PBEsol on HSE06 geometries run on monoclinic hafnia, complex of the N interstitial and a Ti dopant on a Hf site, charge +2, spin 1/2, about C1 symmetry, nucleus: Hf with 7 O at 2.06 to 2.28 Å and 1 N at 2.43 Å, 2.43 Å from the atom with the most spin finished: net spin on the atom (in its Voronoi cell) = -0.005 electrons
r²SCAN+rVV10 run on amorphous SiO2 surface with 4.1 fluorine atoms per square nanometer, etch step (*O)2SiF2 + ClF3(g) → (*O)SiF3 + *OClF2 (ClF3 breaking the Si-O back bond), fourfold-coordinated Si, initially 1.56/1.58 Å from its F neighbors and 1.60/1.61 Å from its O neighbors, 1.61 Å bond dissociates, 1.45 nm² simulation cell (remark: one patch of a glass that a learned potential made; one site of one small amorphous model; the surface is metastable, as it has a lower form; charges from the smooth valence density) finished: Bader charge of the reacting O atom at the transition state = -1.45 e, Bader charge of the reacting Si atom at the transition state = 3.29 e, Bader charge of the reacting Cl atom at the transition state = 1.29 e, Bader charge of the reacting F atom at the transition state = -0.72 e
r2SCAN meta-GGA run on W-segregated Ir(111)/TiN(001) coincidence interface, solute coverage 1 atom per 1.02 nm², 16:11 coincidence cell, 4.3° rotation, TiN strained 3.6% and 0.3% (remark: not checked against measurements; an idealized interface, with no sites tried inside the TiN) finished: free-surface segregation energy from a substitutional site in bulk Ir (negative if bound) (solute on the Ir fracture surface) = -0.32 eV
r²SCAN+rVV10 run on a-InGaZnO4, one Kr atom, at one cell's bottleneck, in a ring of 3 In, 3 Zn and 6 O atoms, centred 2.04 Å from the nearest atom of the undisturbed glass, closest contact Kr to O 2.64 Å (remark: not checked against measurements; a learned potential made the glass; bonds of the glass change; a lower path may be missing) finished: barrier to permeation (highest point of the easiest path through the glass, relative to the free gas) = 4.72 eV, barrier to diffusion (highest point of the easiest path through the glass, relative to the lowest site) = 3.03 eV, zero-point correction to the barrier to permeation = 0.02 eV
HSE06-D3(BJ)//r²SCAN+rVV10 run on β-Si3N4(0001) with respective NH2 and NH surface densities of 6.0 and 6.0 nm⁻², reaction N-H* + BF3 → N-BF2* + HF (first ligand exchange), lateral cell size 1.50 nm² finished: lowest unoccupied level of the slab (after the step, with any gaseous product gone, relative to vacuum) = -0.88 eV
rev-vdW-DF2 run on formation of Al(N(CH3)2)Cl* and Cl* from Al(N(CH3)2)Cl2* on the NiAl(100) surface terminated by aluminum finished: Al-Cl distance in the transition state (breaking bond) = 3.31 Å, magnitude of the transition state's imaginary frequency (rigid slab) = 68 cm-1, net Bader charge on the adsorbate in the transition state = -1.57 e, zero-point correction to the forward barrier = -0.02 eV
r²SCAN+rVV10 on rev-vdW-DF2 geometries run on unpassivated (10-10) face of wurtzite ZnO, ordered monolayer of the thiol C6H6S (R-SH → RS* + H*, R = phenyl, H* on a surface anion), 2.39 molecules/nm², 2 per cell (remark: this kind of calculation missed its lab check; such changes were mostly too negative) finished: change in work function on coating (the step in the vacuum level, with no band bending) = -0.36 eV
r²SCAN + T-matrix and Boltzmann transport run on diamond-cubic Ge in Fd-3m, Ir on Ge's site, charge -1, no free-carrier scattering, 1e20 defects/cm³ (remark: this method missed its lab check on dopants that give free carriers; rough, as its electronic state depends on the k-points) finished: lattice thermal conductivity at 300 K (free paths limited by boundaries to 20 nm) = 6.20 W/(m K), lattice thermal conductivity at 300 K (free paths limited by boundaries to 100 nm) = 10.7 W/(m K), lattice thermal conductivity at 300 K (free paths limited by boundaries to 1000 nm) = 14.2 W/(m K)
optB88-vdW//rev-vdW-DF2 run on elementary step Ru(CO)4* → Ru(CO)3* + CO* on Ru(0001) at an O precoverage of 5.9 nm⁻², lateral cell area: 1.02 nm² (remark: the same calculation in rev-vdW-DF2 missed its lab check on clean surfaces' barriers; the layer rearranges into a higher form than its reference, and a lower one may exist; the clean surface's value is doubtful) finished: energy of the transition state less that on the clean surface, both relative to the gas = 1.06 eV
rev-vdW-DF2 run on clean monoclinic WO3(001), ordered monolayer of the thiol C7H8S (R-SH → RS* + H*, R = benzyl, H* on a surface anion) (remark: not checked against measurements; a small difference, which magnifies errors; at one density or more, protons moved, so the layer isn't quite the equation's product) finished: reaction energy per added molecule (on going from 1.84 to 3.69 per nm², negative if favourable) = -1.5 eV
HSE06 hybrid DFT run on wurtzite gallium nitride, Sr dopant on a Ga site, charge +1, spin 1, about Cs symmetry, nucleus: Ga with 4 N at 1.92 to 1.96 Å, 1.96 Å from the atom with the most spin, mean of 2 alike finished: quadrupole coupling eQVzz/h of ⁶⁹Ga = 23.6 MHz, field-gradient asymmetry η = 0.29, net spin on the atom (in its Voronoi cell) = -0.008 electrons, net s spin on the atom (in its PAW sphere) = -0.005 electrons, net p spin on the atom (in its PAW sphere) = -0.012 electrons, net d spin on the atom (in its PAW sphere) = 0.008 electrons
rev-vdW-DF2 on r²SCAN+rVV10 geometries run on a-TiSi2O6, one NH3 molecule, most stable location in one simulation box, center-to-nearest-atom distance in undisturbed glass: 2.16 Å, shortest contact: N···Ti 2.27 Å (remark: not checked against measurements; a learned potential made the glass; bonds of the glass change) finished: solution energy (from the free gas, negative if bound) = -1.01 eV
rev-vdW-DF2//r²SCAN+rVV10 run on W(110), with half a layer of O in threefold hollows (2×1), after adsorbing 7.1 Cl per nm², 1.13 nm² cell (remark: a rebuilt layer, which a real surface needn't reach; r2SCAN+rVV10 missed its lab check on level shifts) finished: work function = 4.89 eV, change in work function from the unmodified surface = -0.37 eV
LAK on r²SCAN geometries run on amorphous Ga2O3, Ga atom (bonded to 4 O; 3.45 Å from the defect) at an O vacancy with one H 3.0 Å away (charge -1; as H on metal; the missing O was bonded to 3 Ga; the metals nearest to the vacant site are Ga at 1.5 Å, Ga at 1.8 Å, Ga at 2.3 Å, Ga at 3.2 Å and Ga at 3.5 Å) (remark: such values missed their lab check; a learned potential made the glass; metals trap two of the electrons) finished: quadrupole coupling C_Q of ⁷¹Ga = -23.6 MHz
DFT (PBEsol) run on cubic scandia, complex of a vacancy on the Sc sublattice and an Y dopant on a Sc site, in the lowest-energy configuration along its migration path (remark: a rival form or path lies close; not checked against measurements) finished: lowest principal value of the elastic dipole (positive if it expands the crystal) (charge -3, Fermi level at the valence band top) = 13.6 eV, middle principal value of the elastic dipole (positive if it expands the crystal) (charge -3, Fermi level at the valence band top) = 18.2 eV, highest principal value of the elastic dipole (positive if it expands the crystal) (charge -3, Fermi level at the valence band top) = 23.4 eV
r2SCAN meta-GGA run on silicon carbide in P63mc, Na_i at the C core of the vacancy-type Frank partial, 4H, 1/4[0001] Burgers vector, ⟨11-20⟩ line, (0001) fault, lowest core configuration found, one defect per 12.3 Å of dislocation line (remark: this method missed its lab check in Si; the clean core has a lower form, which was corrected for; the core shifts or is rebuilt, so it depends on the defects' spacing) finished: binding energy to the dislocation (positive if they attract, Fermi level at mid-gap, charge 0 at the core and +1 in the bulk) = 4.02 eV, binding energy to the dislocation (positive if they attract, charge +1) = 3.88 eV
HSE06 on r²SCAN geometries run on amorphous In-Ga-Zn-O (In:Ga:Zn = 3:1:1), O atom (bonded to 2 In and 1 Ga at 1.83 to 2.14 Å), quenched sample no. 6, free of defects (remark: such values missed their lab check; a learned potential made the glass) finished: quadrupole coupling C_Q of ¹⁷O = 4.38 MHz
r²SCAN on HSE06 geometries run on cubic yttria in Ia-3, Cu dopant on an Y site, charge +1, spin 1/2, on the Y site with 6 O at a mean 2.28 Å, about C1 symmetry, nucleus: Y with 6 O at 2.21 to 2.44 Å, 2.33 Å from the atom with the most spin finished: net spin on the atom (in its Voronoi cell) = -0.008 electrons
HISS run on Ga vacancy with 3 extra H atoms near the Al2O3/GaN(0001) interface, in the GaN, 3.4 Å away from interface 1 with Al2O3, gallium face (0001) (remark: one site in one model; a metastable level in HSE06; includes a wider rearrangement of the stack; the same calculation in HSE06 missed its lab check) finished: transition level above valence band of GaN (+1/0) = 0.80 eV
r²SCAN on HSE06 geometries run on MgO in Fm-3m, Ti on Mg's site next to a vacancy of Mg, charge +1, spin 1/2, about Cs symmetry, nucleus: O with 6 Mg at 2.08 to 2.14 Å, 2.94 Å from the atom with the most spin, mean of 2 alike (remark: HSE06, which gave the structure, may spread the hole too far; in a test radical the isotropic part was over 25% off the all-electron value) finished: isotropic ¹⁷O hyperfine coupling a = -3.74 MHz, axial ¹⁷O hyperfine coupling b (A∥ = a + 2b) = -5.86 MHz
r2SCAN meta-GGA run on amorphous Ga-Zn oxide (Ga:Zn = 1:5), Zn atom (bonded to 4 O; 3.68 Å from the defect) at an O vacancy holding one H (charge +1; as H on metal; the missing O was bonded to 1 Ga and 3 Zn; nearest metals Zn at 1.7 Å, Zn at 2.1 Å, Zn at 2.2 Å, Ga at 3.0 Å and Zn at 3.4 Å) (remark: such values missed their lab check; a learned potential made the glass; the sign means little, as η is near 1) finished: quadrupole coupling C_Q of ⁶⁷Zn = -17.2 MHz, field-gradient asymmetry η = 0.97
DFT (PBEsol) run on single Re atom adsorbed on Rh(100) (remark: the same calculation in r2SCAN+rVV10 missed its lab check on barriers; the adatom is metastable, as it's lower once it enters or rearranges the surface) finished: hopping diffusion barrier in the easiest direction = 1.629 eV, barrier for exchange with a surface atom = 0.630 eV
r2SCAN meta-GGA run on amorphous ternary oxide containing indium and gallium in a mole ratio of 1 to 5, O atom (bonded to 3 Ga at 1.86 to 1.95 Å) (the higher in coupling of 2 such), quenched sample no. 7, free of defects (remark: such values missed their lab check; a learned potential made the glass) finished: quadrupole coupling C_Q of ¹⁷O = 5.37 MHz, field-gradient asymmetry η = 0.38
PBEsol (partly with r²SCAN force constants) + T-matrix run on cubic diamond (carbon), substitutional Gd impurity, q = -1 (remark: not checked against measurements; from a small supercell, whose images affect the defect strongly) finished: lowest resonant phonon-scattering frequency (sharp or broad, from the scattering phase shifts) = 3.1 THz